Task: estimate the r2SCAN+rVV10 on rescaled r2SCAN geometries result for the bound B–vacancy pair, with the vacancy on the V site, in VSi₂ [P6₂22] (remark: not checked against measurements).
Answer: log10 of the vacancy-to-host-atom ratio at which half of the boron is trapped at 100 °C -7.0, log10 of the vacancy-to-host-atom ratio at which half of the boron is trapped at 400 °C -4.4 and log10 of the vacancy-to-host-atom ratio at which half of the boron is trapped at 800 °C -3.1

Q: What does PBEsol on rescaled r2SCAN geometries give for the bound B–vacancy pair, with the vacancy on the C site, in WC [P-6m2] (remark: not checked against measurements)?
A: The log10 of the vacancy-to-host-atom ratio at which half of the boron is trapped at 100 °C is -35.6, the log10 of the vacancy-to-host-atom ratio at which half of the boron is trapped at 400 °C is -19.9 and the log10 of the vacancy-to-host-atom ratio at which half of the boron is trapped at 800 °C is -12.6.

Q: What does RPBE on rescaled r2SCAN geometries give for the bound B–vacancy pair, with the vacancy on the O site, in RuO₂ [P4₂/mnm] (remark: not checked against measurements; run without spin, though r2SCAN would give the crystal moments)?
A: The log10 of the vacancy-to-host-atom ratio at which half of the boron is trapped at 100 °C is -2.4, the log10 of the vacancy-to-host-atom ratio at which half of the boron is trapped at 400 °C is -1.7 and the log10 of the vacancy-to-host-atom ratio at which half of the boron is trapped at 800 °C is -1.3.

Q: What does r²SCAN give for B trapped at a vacancy of Si in Ti5Si3 [P63/mcm] (remark: not checked against measurements)?
A: The log10 of the vacancy-to-host-atom ratio at which half of the boron is trapped at 100 °C is -25.6, the log10 of the vacancy-to-host-atom ratio at which half of the boron is trapped at 400 °C is -14.8 and the log10 of the vacancy-to-host-atom ratio at which half of the boron is trapped at 800 °C is -9.8.

Q: What does r2SCAN+rVV10 on rescaled r2SCAN geometries give for B trapped at a vacancy of C in VC [Fm-3m] (remark: not checked against measurements; run without spin, though r2SCAN would give the crystal moments)?
A: The log10 of the vacancy-to-host-atom ratio at which half of the boron is trapped at 100 °C is -15.1, the log10 of the vacancy-to-host-atom ratio at which half of the boron is trapped at 400 °C is -8.4 and the log10 of the vacancy-to-host-atom ratio at which half of the boron is trapped at 800 °C is -5.3.